We ran r²SCAN on Lu3RuGa2Zn3 (space group No. 189) (lattice parameters set to Sc3RuGa2Zn3 values) and found that its compression modulus is 122 GPa.